First-principles data

Compound & Space group & Case & Theory & Remark & Result \\
\hline
amorphous In-Ga oxide (In:Ga = 1:1) & - & O atom (neighbours Ga at 1.92 Å (which has 4 O), In at 2.15 Å (5 O), In at 2.25 Å (6 O), In at 2.34 Å (6 O); 3.96 Å from the defect) at an O vacancy (charge +2; the missing O was bonded to 1 In and 2 Ga; nearest metals Ga at 2.1 Å, In at 2.3 Å, Ga at 2.4 Å, Ga at 3.0 Å and In at 3.5 Å) & r2SCAN meta-GGA & such values missed their lab check; a learned potential made the glass & C_Q(¹⁷O) 3.84 MHz; quadrupolar asymmetry parameter η_Q 0.35 \\
HfZrO₄ & Pc, No. 7 & substitutional tungsten on the hafnium site complexed with substitutional strontium on the hafnium site, polar orthorhombic phase, Hf and Zr in alternate (001) planes, charge +1, spin 1/2, about C1 symmetry, nucleus: O with 1 O at 2.08 Å, 2 Zr at 2.20 to 2.33 Å and 2 Hf at 2.21 to 2.24 Å, 2.08 Å from the atom with the most spin & HSE06 hybrid DFT & this charge is never the stable one & ¹⁷O HFC principal value A_ii (lowest in magnitude) -15.2 MHz; ¹⁷O HFC principal value A_ii (second largest in magnitude) -15.7 MHz; ¹⁷O principal hyperfine coupling constant (largest in magnitude) -191 MHz; core contribution to the ¹⁷O Fermi contact term 50.1 MHz \\
a single Na adatom on graphene & - & - & r2SCAN+rVV10 & this method missed its lab check on metal adatoms & adsorption energy relative to the free atom (negative = bound) -0.795 eV \\
a shorted capacitor of polar (Pca21) Hf0.5Zr0.5O2 (001) between O-ended IrO2(100) electrodes & - & 8 cation planes thick, ordered alloy, rutile IrO2 strained to fit the film, abrupt single-domain model, polarization counted from cubic fluorite, with 1 O added for each outermost cation at its top interface, polarized away from the top interface & PBEsol with a finer k-mesh on r2SCAN+rVV10 geometries & not checked against measurements; the film became distorted at an interface; the reference film became distorted at an interface; includes any change in the interface's reconstruction & oxidation energy of the stoichiometric interface (relative to O₂ at 0 K, uncorrected) 0.54 eV per O added \\